Relaxed structures from a DFT study of NiCl2 adsorbed on Ni-terminated δ-Ni2Si(100) (axes b < a < c) precovered with 11.5 H per nm²

They can include metastable forms and reference structures, such as a clean host or a free molecule. Learned potentials proposed many of the starting structures, and made any amorphous part.

A slab (Cl2H12Ni49Si24), relaxed in rev-vdW-DF2 with the first 32 atoms held:
87
Lattice="10.2355 0 0 -0.551 10.2207 0 0 0 22.5" pbc="T T F"
Ni 0.311 1.679 6
Ni 7.85 4.234 6
Ni 5.154 6.789 6
Ni 2.457 9.344 6
Ni 4.737 0.949 6.646
Ni 2.041 3.504 6.646
Ni 9.58 6.059 6.646
Ni 6.883 8.614 6.646
Si 9.008 0.055 6.872
Si 6.311 2.61 6.872
Si 3.615 5.165 6.872
Si 0.918 7.72 6.872
Si 2.542 1.332 7.232
Si -0.155 3.887 7.232
Si 7.384 6.443 7.232
Si 4.687 8.998 7.232
Ni 8.507 2.226 7.459
Ni 5.81 4.782 7.459
Ni 3.114 7.337 7.459
Ni 0.417 9.892 7.459
Ni 6.777 0.401 8.104
Ni 4.081 2.956 8.104
Ni 1.384 5.511 8.104
Ni 8.923 8.067 8.104
Ni 0.762 2.154 8.508
Ni 8.3 4.709 8.508
Ni 5.604 7.264 8.508
Ni 2.907 9.819 8.508
Ni 9.268 0.329 9.154
Ni 6.571 2.884 9.154
Ni 3.874 5.439 9.154
Ni 1.178 7.994 9.154
Si 4.994 1.21 9.31
Si 2.287 3.778 9.32
Si 9.83 6.321 9.348
Si 7.138 8.887 9.344
Si 8.766 2.495 9.73
Si 6.07 5.037 9.718
Si 3.367 7.606 9.743
Si 0.671 10.167 9.744
Ni 2.792 1.615 9.951
Ni 0.081 4.151 9.995
Ni 7.622 6.698 9.95
Ni 4.95 9.249 9.995
Ni 7.261 0.898 10.566
Ni 4.556 3.452 10.569
Ni 1.835 5.991 10.599
Ni 9.357 8.54 10.567
Ni 5.141 6.732 11.016
Ni 2.517 9.405 10.987
Ni 0.297 1.672 11.077
Ni 7.792 4.173 11.062
Ni 4.739 0.969 11.531
Ni 1.984 3.5 11.566
Ni 9.508 6.008 11.632
Ni 6.842 8.52 11.614
Si 0.852 7.668 11.848
Si 9.021 0.036 11.97
Si 3.618 5.175 11.957
Si 6.251 2.549 12.107
Si 7.283 6.343 12.236
Si 2.539 1.331 12.284
Si 10.004 3.836 12.319
Si 4.661 9.029 12.337
Ni 3.065 7.381 12.382
Ni 0.475 9.872 12.371
Ni 8.443 2.164 12.567
Ni 5.758 4.705 12.617
Ni 6.812 0.312 12.937
Ni 3.974 3.003 12.951
Ni 8.844 8.123 13.027
Ni 1.476 5.399 13.087
H 8.787 6.441 13.141
H 2.506 3.937 13.193
H 7.261 8.968 13.174
H 3.97 8.031 13.514
H 9.275 2.948 13.623
H 6.563 5.672 13.613
H 0.273 4.577 13.74
H 7.681 1.412 13.817
H 3.276 1.8 13.781
H 1.221 9.653 13.761
H 5.101 9.925 13.824
H 5.01 3.93 13.859
Ni 1.149 8.064 14.012
Cl 1.985 6.317 15.091
Cl 9.466 8.347 15.164

A slab (Cl2H12Ni49Si24), relaxed in rev-vdW-DF2 with the first 32 atoms held:
87
Lattice="10.2355 0 0 -0.551 10.2207 0 0 0 22.5" pbc="T T F"
Ni 0.311 1.679 6
Ni 7.85 4.234 6
Ni 5.154 6.789 6
Ni 2.457 9.344 6
Ni 4.737 0.949 6.646
Ni 2.041 3.504 6.646
Ni 9.58 6.059 6.646
Ni 6.883 8.614 6.646
Si 9.008 0.055 6.872
Si 6.311 2.61 6.872
Si 3.615 5.165 6.872
Si 0.918 7.72 6.872
Si 2.542 1.332 7.232
Si -0.155 3.887 7.232
Si 7.384 6.443 7.232
Si 4.687 8.998 7.232
Ni 8.507 2.226 7.459
Ni 5.81 4.782 7.459
Ni 3.114 7.337 7.459
Ni 0.417 9.892 7.459
Ni 6.777 0.401 8.104
Ni 4.081 2.956 8.104
Ni 1.384 5.511 8.104
Ni 8.923 8.067 8.104
Ni 0.762 2.154 8.508
Ni 8.3 4.709 8.508
Ni 5.604 7.264 8.508
Ni 2.907 9.819 8.508
Ni 9.268 0.329 9.154
Ni 6.571 2.884 9.154
Ni 3.874 5.439 9.154
Ni 1.178 7.994 9.154
Si 4.989 1.21 9.319
Si 2.29 3.774 9.338
Si 7.14 8.886 9.349
Si 9.832 6.322 9.355
Si 8.757 2.504 9.719
Si 6.075 5.04 9.716
Si 3.37 7.602 9.744
Si 0.671 10.17 9.75
Ni 2.785 1.609 9.982
Ni 0.083 4.153 9.996
Ni 7.627 6.699 9.956
Ni 4.955 9.248 9.994
Ni 7.253 0.903 10.566
Ni 4.563 3.454 10.569
Ni 1.837 5.976 10.6
Ni 9.357 8.551 10.571
Ni 0.267 1.702 11.028
Ni 5.153 6.735 11.016
Ni 2.53 9.406 10.977
Ni 7.797 4.178 11.065
Ni 4.746 0.962 11.547
Ni 1.981 3.469 11.594
Ni 9.519 6.012 11.64
Ni 6.85 8.519 11.624
Si 0.871 7.683 11.815
Si 9.019 0.051 11.96
Si 3.625 5.169 11.952
Si 6.255 2.552 12.107
Si 7.298 6.346 12.245
Si 2.579 1.317 12.339
Si 10.014 3.837 12.325
Si 4.664 9.029 12.342
Ni 0.464 9.883 12.326
Ni 3.078 7.371 12.358
Ni 8.443 2.173 12.571
Ni 5.768 4.709 12.618
Ni 6.826 0.313 12.942
Ni 3.99 3.005 12.956
Ni 8.87 8.15 13.031
Ni 1.495 5.395 13.096
H 2.495 3.924 13.201
H 8.783 6.462 13.155
H 7.29 8.954 13.181
H 1.695 0.424 13.527
H 3.915 8.059 13.516
H 9.315 2.916 13.623
H 6.566 5.679 13.616
H 0.265 4.596 13.741
H 7.7 1.406 13.822
H 3.396 1.833 13.84
H 5.123 9.898 13.828
H 5.022 3.93 13.861
Ni 1.142 7.991 13.954
Cl 2.015 6.314 15.098
Cl 9.553 8.476 15.131

A slab (Cl2H12Ni49Si24), relaxed in rev-vdW-DF2 with the first 32 atoms held:
87
Lattice="10.2355 0 0 -0.551 10.2207 0 0 0 22.5" pbc="T T F"
Ni 0.311 1.679 6
Ni 7.85 4.234 6
Ni 5.154 6.789 6
Ni 2.457 9.344 6
Ni 4.737 0.949 6.646
Ni 2.041 3.504 6.646
Ni 9.58 6.059 6.646
Ni 6.883 8.614 6.646
Si 9.008 0.055 6.872
Si 6.311 2.61 6.872
Si 3.615 5.165 6.872
Si 0.918 7.72 6.872
Si 2.542 1.332 7.232
Si -0.155 3.887 7.232
Si 7.384 6.443 7.232
Si 4.687 8.998 7.232
Ni 8.507 2.226 7.459
Ni 5.81 4.782 7.459
Ni 3.114 7.337 7.459
Ni 0.417 9.892 7.459
Ni 6.777 0.401 8.104
Ni 4.081 2.956 8.104
Ni 1.384 5.511 8.104
Ni 8.923 8.067 8.104
Ni 0.762 2.154 8.508
Ni 8.3 4.709 8.508
Ni 5.604 7.264 8.508
Ni 2.907 9.819 8.508
Ni 9.268 0.329 9.154
Ni 6.571 2.884 9.154
Ni 3.874 5.439 9.154
Ni 1.178 7.994 9.154
Si 4.996 1.222 9.345
Si 9.834 6.325 9.296
Si 7.123 8.873 9.288
Si 2.315 3.79 9.417
Si 8.777 2.496 9.719
Si 0.67 10.177 9.705
Si 6.042 5.044 9.766
Si 3.36 7.584 9.765
Ni 0.116 4.148 9.948
Ni 2.8 1.617 9.952
Ni 7.627 6.692 9.962
Ni 4.914 9.263 9.993
Ni 7.254 0.886 10.541
Ni 9.386 8.575 10.542
Ni 4.473 3.505 10.677
Ni 1.904 5.927 10.656
Ni 0.276 1.636 11.028
Ni 7.884 4.198 10.998
Ni 5.166 6.819 11.037
Ni 2.376 9.337 10.997
Ni 9.536 6.054 11.517
Ni 6.895 8.611 11.508
Ni 4.682 0.881 11.61
Ni 1.981 3.424 11.767
Si 6.341 2.585 11.908
Si 0.879 7.711 11.984
Si 8.976 0.015 12.069
Si 2.457 1.212 12.193
Si 9.996 3.924 12.245
Si 3.538 5.08 12.328
Si 7.412 6.503 12.344
Ni 5.833 4.814 12.377
Ni 3.13 7.339 12.409
Si 4.772 8.98 12.36
Ni 8.501 2.197 12.561
Ni 0.363 9.85 12.615
Ni 6.813 0.429 12.921
Ni 8.952 8.075 12.926
Ni 1.228 5.644 13.035
H 4.07 1.214 13.104
Ni 4.385 2.847 13.158
H 1.978 2.978 13.319
H 6.555 5.621 13.518
H 2.037 7.038 13.538
H 3.884 8.141 13.542
H 1.834 0.516 13.596
H 9.327 3.126 13.574
H 5.662 3.771 13.57
H 7.758 1.434 13.818
H 5.526 9.585 13.844
H 8.022 7.203 13.856
H -0.352 9.052 13.865
Ni 2.591 4.07 14.277
Cl 0.918 5.164 15.196
Cl 3.984 2.8 15.385

A slab (Cl2H12Ni49Si24), relaxed in rev-vdW-DF2 with the first 32 atoms held:
87
Lattice="10.2355 0 0 -0.551 10.2207 0 0 0 22.5" pbc="T T F"
Ni 0.311 1.679 6
Ni 7.85 4.234 6
Ni 5.154 6.789 6
Ni 2.457 9.344 6
Ni 4.737 0.949 6.646
Ni 2.041 3.504 6.646
Ni 9.58 6.059 6.646
Ni 6.883 8.614 6.646
Si 9.008 0.055 6.872
Si 6.311 2.61 6.872
Si 3.615 5.165 6.872
Si 0.918 7.72 6.872
Si 2.542 1.332 7.232
Si -0.155 3.887 7.232
Si 7.384 6.443 7.232
Si 4.687 8.998 7.232
Ni 8.507 2.226 7.459
Ni 5.81 4.782 7.459
Ni 3.114 7.337 7.459
Ni 0.417 9.892 7.459
Ni 6.777 0.401 8.104
Ni 4.081 2.956 8.104
Ni 1.384 5.511 8.104
Ni 8.923 8.067 8.104
Ni 0.762 2.154 8.508
Ni 8.3 4.709 8.508
Ni 5.604 7.264 8.508
Ni 2.907 9.819 8.508
Ni 9.268 0.329 9.154
Ni 6.571 2.884 9.154
Ni 3.874 5.439 9.154
Ni 1.178 7.994 9.154
Si 2.295 3.776 9.335
Si 9.835 6.328 9.272
Si 4.989 1.211 9.359
Si 7.139 8.878 9.353
Si 8.763 2.498 9.728
Si 6.061 5.053 9.733
Si 3.364 7.604 9.748
Si 0.679 10.154 9.75
Ni 0.091 4.149 9.936
Ni 2.787 1.598 9.991
Ni 7.63 6.693 9.953
Ni 4.94 9.247 10.015
Ni 7.228 0.895 10.546
Ni 4.535 3.461 10.541
Ni 1.85 6.026 10.625
Ni 9.416 8.535 10.624
Ni 0.305 1.693 11.013
Ni 7.832 4.218 11.019
Ni 5.114 6.734 11.03
Ni 2.463 9.333 11.03
Ni 9.602 6.068 11.482
Ni 4.708 0.906 11.637
Ni 1.956 3.518 11.564
Ni 6.856 8.454 11.602
Si 9.02 0.052 11.879
Si 6.285 2.584 11.934
Si 3.56 5.122 12.058
Si 0.858 7.666 12.162
Si 2.48 1.389 12.326
Si 9.99 3.943 12.288
Si 7.471 6.302 12.311
Si 4.688 8.98 12.36
Ni 8.445 2.189 12.499
Ni 5.772 4.722 12.521
Ni 3.102 7.338 12.486
Ni 0.423 9.889 12.451
Ni 6.889 0.249 12.924
Ni 4.036 2.941 12.909
Ni 1.424 5.51 13.058
Ni 8.849 8.181 13.093
H 4.877 1.587 13.178
H 7.294 9.032 13.151
H 9.333 2.99 13.539
H 1.768 0.475 13.561
H 6.533 5.622 13.572
H 3.914 8.101 13.598
H 2.531 6.521 13.73
H -0.417 9.363 13.698
H 7.706 1.427 13.761
H 2.924 2.365 13.833
H 5.004 3.98 13.775
Ni 9.349 5.875 13.881
H 5.316 9.743 13.881
Cl 0.709 4.888 15.102
Cl 8.465 7.424 15.195

A slab (Cl2H12Ni49Si24), relaxed in rev-vdW-DF2 with the first 32 atoms held:
87
Lattice="10.2355 0 0 -0.551 10.2207 0 0 0 22.5" pbc="T T F"
Ni 0.311 1.679 6
Ni 7.85 4.234 6
Ni 5.154 6.789 6
Ni 2.457 9.344 6
Ni 4.737 0.949 6.646
Ni 2.041 3.504 6.646
Ni 9.58 6.059 6.646
Ni 6.883 8.614 6.646
Si 9.008 0.055 6.872
Si 6.311 2.61 6.872
Si 3.615 5.165 6.872
Si 0.918 7.72 6.872
Si 2.542 1.332 7.232
Si -0.155 3.887 7.232
Si 7.384 6.443 7.232
Si 4.687 8.998 7.232
Ni 8.507 2.226 7.459
Ni 5.81 4.782 7.459
Ni 3.114 7.337 7.459
Ni 0.417 9.892 7.459
Ni 6.777 0.401 8.104
Ni 4.081 2.956 8.104
Ni 1.384 5.511 8.104
Ni 8.923 8.067 8.104
Ni 0.762 2.154 8.508
Ni 8.3 4.709 8.508
Ni 5.604 7.264 8.508
Ni 2.907 9.819 8.508
Ni 9.268 0.329 9.154
Ni 6.571 2.884 9.154
Ni 3.874 5.439 9.154
Ni 1.178 7.994 9.154
Si 5 1.215 9.237
Si 9.815 6.311 9.228
Si 2.299 3.797 9.411
Si 7.155 8.885 9.402
Si 8.777 2.484 9.746
Si 6.045 5.053 9.749
Si 3.372 7.605 9.7
Si 0.657 10.169 9.723
Ni 2.799 1.615 9.879
Ni 4.958 9.25 9.906
Ni 0.109 4.131 9.996
Ni 7.598 6.716 9.987
Ni 7.311 0.838 10.603
Ni 4.5 3.47 10.611
Ni 1.882 5.986 10.615
Ni 9.329 8.616 10.619
Ni 0.414 1.724 11.048
Ni 7.821 4.199 11.025
Ni 2.395 9.298 11.007
Ni 5.068 6.789 11.08
Ni 4.742 0.887 11.416
Ni 9.515 6.013 11.405
Ni 2.062 3.569 11.754
Ni 6.818 8.519 11.752
Si 6.316 2.561 11.899
Si 0.89 7.747 11.861
Si 2.561 1.33 12.116
Si 3.587 5.204 12.072
Si 8.335 10.107 12.141
Si 4.604 8.923 12.159
Si 7.381 6.345 12.335
Si -0.165 3.979 12.363
Ni 8.577 2.164 12.465
Ni 5.763 4.726 12.481
Ni 0.343 9.92 12.536
H 10.161 1.219 12.571
Ni 3.044 7.33 12.687
Ni 6.712 0.478 13.037
Ni 4.221 2.741 13.038
Ni 1.076 5.798 13.043
Ni 9.08 7.796 13.003
H 2.543 2.869 13.237
H 6.101 9.015 13.221
Ni 2.969 9.882 13.411
H 9.141 3.171 13.544
H 6.624 5.424 13.584
H 7.866 1.428 13.727
H 4.981 4.056 13.717
H -0.006 6.816 13.762
H 8.002 6.975 13.825
H 0.476 4.59 13.884
H 2.316 6.454 13.885
H 3.253 8.321 13.929
Cl 4.982 1.088 14.626
Cl 0.988 9.932 14.694

A slab (H12Ni48Si24), relaxed in rev-vdW-DF2 with the first 32 atoms held:
84
Lattice="10.2355 0 0 -0.551 10.2207 0 0 0 22.5" pbc="T T F"
Ni 0.311 1.679 6
Ni 7.85 4.234 6
Ni 5.154 6.789 6
Ni 2.457 9.344 6
Ni 4.737 0.949 6.646
Ni 2.041 3.504 6.646
Ni 9.58 6.059 6.646
Ni 6.883 8.614 6.646
Si 9.008 0.055 6.872
Si 6.311 2.61 6.872
Si 3.615 5.165 6.872
Si 0.918 7.72 6.872
Si 2.542 1.332 7.232
Si -0.155 3.887 7.232
Si 7.384 6.443 7.232
Si 4.687 8.998 7.232
Ni 8.507 2.226 7.459
Ni 5.81 4.782 7.459
Ni 3.114 7.337 7.459
Ni 0.417 9.892 7.459
Ni 6.777 0.401 8.104
Ni 4.081 2.956 8.104
Ni 1.384 5.511 8.104
Ni 8.923 8.067 8.104
Ni 0.762 2.154 8.508
Ni 8.3 4.709 8.508
Ni 5.604 7.264 8.508
Ni 2.907 9.819 8.508
Ni 9.268 0.329 9.154
Ni 6.571 2.884 9.154
Ni 3.874 5.439 9.154
Ni 1.178 7.994 9.154
Si 9.839 6.328 9.342
Si 7.131 8.88 9.324
Si 4.995 1.22 9.389
Si 2.301 3.778 9.373
Si 8.758 2.495 9.726
Si 6.08 5.061 9.732
Si 3.374 7.622 9.74
Si 0.67 10.161 9.722
Ni 2.783 1.597 9.979
Ni 0.097 4.134 9.962
Ni 7.649 6.698 9.99
Ni 4.923 9.275 10.023
Ni 4.569 3.446 10.526
Ni 1.839 6.03 10.538
Ni 7.239 0.901 10.57
Ni 9.411 8.561 10.575
Ni 7.831 4.186 11.044
Ni 5.167 6.796 11.027
Ni 0.223 1.601 11.05
Ni 2.381 9.309 11.052
Ni 6.875 8.576 11.541
Ni 9.563 6.005 11.592
Ni 4.658 0.905 11.678
Ni 1.941 3.405 11.654
Si 3.607 5.156 11.872
Si 6.257 2.564 12.037
Si 0.87 7.63 12.12
Si 8.412 10.214 12.09
Si 2.434 1.236 12.248
Si 9.986 3.864 12.269
Si 7.394 6.435 12.364
Si 4.728 8.971 12.384
Ni 5.782 4.753 12.5
Ni 3.106 7.305 12.496
Ni 8.441 2.183 12.607
Ni 0.366 9.813 12.637
Ni 6.809 0.375 12.943
Ni 4.006 3.008 12.909
Ni 1.458 5.427 12.922
Ni 8.915 8.047 12.945
H 4.012 1.373 13.229
H 2.333 3.852 13.238
H 1.746 0.544 13.627
H 9.325 3.075 13.605
H 6.564 5.58 13.587
H 3.892 8.118 13.594
H 5.038 3.996 13.737
H 2.503 6.426 13.717
H 7.718 1.387 13.864
H 7.997 7.186 13.882
H -0.414 9.057 13.879
H 5.458 9.598 13.878
